crystal & case & method & remark & result \\
\hline
amorphous In-Ga-Zn oxide (In:Ga:Zn = 1:1:2) & O atom (bonded to 2 In, 1 Ga and 1 Zn; 3.85 Å from the defect) at interstitial H (charge -1; as H on metal; nearest metals Zn at 1.7 Å, Ga at 1.7 Å, Zn at 2.9 Å, Zn at 3.0 Å and In at 3.3 Å) & r2SCAN meta-GGA & such values missed their lab check; a learned potential made the glass; usually not the lowest form at this charge; includes a lasting rearrangement of the glass & C_Q (e²qQ/h) of ¹⁷O 2.97 MHz; EFG asymmetry parameter η 0.53 \\
amorphous InGaZnO4 (cooled at 3 K/ps) & O atom (bonded to 4 In; 3.68 Å from the defect) at interstitial H (charge -1; as H on metal; nearest metals Zn at 1.6 Å, Zn at 1.7 Å, Ga at 2.7 Å, In at 2.9 Å and In at 3.3 Å) & LAK on r2SCAN geometries & such values missed their lab check; a learned potential made the glass; usually not the lowest form at this charge & C_Q (e²qQ/h) of ¹⁷O 2.66 MHz \\
a-InGaZnO (In:Ga:Zn = 4:2:3) & O atom (bonded to 2 Ga and 2 Zn; to 1 In, 2 Ga and 1 Zn without the defect; 2.23 Å from the defect) at interstitial H (charge -1; as a hydroxyl; nearest metals Ga at 2.3 Å, Zn at 2.5 Å, Zn at 2.5 Å, Zn at 2.5 Å and Ga at 2.6 Å) & r2SCAN meta-GGA & such values missed their lab check; a learned potential made the glass; it may ionize in a larger cell; metals trap two of the electrons, and in HSE06 such forms are almost never as stable as charge +1 & C_Q (e²qQ/h) of ¹⁷O -2.23 MHz; EFG asymmetry parameter η 0.56 \\
amorphous In-Zn oxide (In:Zn = 1:1) & O atom (bonded to 3 In and 1 Zn at 1.99 to 2.27 Å), defect-free, quenched sample 2 & LAK on r2SCAN geometries & such values missed their lab check; a learned potential made the glass & C_Q (e²qQ/h) of ¹⁷O -0.93 MHz \\
a-GaZnO (Ga:Zn = 1:5) & O atom (bonded to 1 Ga and 3 Zn at 1.86 to 2.08 Å), defect-free, quenched sample 1 & r2SCAN with semicore states & such values missed their lab check; a learned potential made the glass & C_Q (e²qQ/h) of ¹⁷O -2.04 MHz \\
amorphous Ga2O3 & O atom (bonded to 3 Ga at 1.81 to 2.06 Å), defect-free, quenched sample 1 & LAK on r2SCAN geometries & such values missed their lab check; a learned potential made the glass & C_Q (e²qQ/h) of ¹⁷O 5.12 MHz \\
amorphous In-Ga-Zn oxide (In:Ga:Zn = 3:1:2) & O atom (bonded to 2 In, 1 Ga and 1 Zn at 1.92 to 2.12 Å), defect-free, quenched sample 7 & LAK on r2SCAN geometries & such values missed their lab check; a learned potential made the glass & C_Q (e²qQ/h) of ¹⁷O -1.04 MHz \\
amorphous In-Ga oxide (In:Ga = 1:2) & O atom (bonded to 3 In and 1 Ga at 2.10 to 2.23 Å), defect-free, quenched sample 1 & r2SCAN with semicore states & such values missed their lab check; a learned potential made the glass & C_Q (e²qQ/h) of ¹⁷O -1.71 MHz \\
amorphous In2O3 (a-In2O3) & O atom (neighbours In at 2.15 Å (which has 5 O), In at 2.17 Å (5 O), In at 2.25 Å (5 O), In at 2.37 Å (6 O); 3.68 Å from the defect) at an O vacancy holding one H (charge -1; as H on metal; the missing O was bonded to 3 In; nearest metals In at 2.1 Å, In at 2.4 Å, In at 2.5 Å, In at 3.2 Å and In at 3.6 Å) & LAK on r2SCAN geometries & such values missed their lab check; a learned potential made the glass; it may ionize in a larger cell; metals trap two of the electrons, and in HSE06 such forms are almost never as stable as charge +1; includes a lasting rearrangement of the glass & C_Q (e²qQ/h) of ¹⁷O 3.04 MHz; EFG asymmetry parameter η 0.69 \\
a-InGaZnO (In:Ga:Zn = 1:2:1) & O atom (bonded to 2 Ga and 1 Zn at 1.82 to 2.05 Å), defect-free, quenched sample 3 & r2SCAN meta-GGA & such values missed their lab check; a learned potential made the glass & C_Q (e²qQ/h) of ¹⁷O 4.84 MHz; EFG asymmetry parameter η 0.84 \\
amorphous In-Ga-Zn oxide (In:Ga:Zn = 3:1:1) & O atom (bonded to 2 In and 2 Ga at 2.01 to 2.19 Å), defect-free, quenched sample 1 & HSE06 on r2SCAN geometries & such values missed their lab check; a learned potential made the glass & C_Q (e²qQ/h) of ¹⁷O -0.83 MHz \\
a-GaZnO (Ga:Zn = 1:2) & O atom (bonded to 2 Ga and 2 Zn; to 1 Ga and 2 Zn without the defect; 2.73 Å from the defect) at an O vacancy holding two H (charge 0; as two H on metals; the missing O was bonded to 2 Ga and 1 Zn; nearest metals Ga at 1.8 Å, Zn at 2.0 Å, Zn at 2.5 Å, Zn at 2.6 Å and Zn at 3.5 Å) & HSE06 on r2SCAN geometries & such values missed their lab check; a learned potential made the glass; includes a lasting rearrangement of the glass & C_Q (e²qQ/h) of ¹⁷O -2.60 MHz \\